DFT results

Formula  Space group  Case  Method  Mean nearest-neighbor separation [Å]  Average distance from the Ga site to its 6 nearest neighbors [Å]
PdAuGaSb  P3m1  on the lattice of PdAuSnSb  PBEsol  2.717  2.785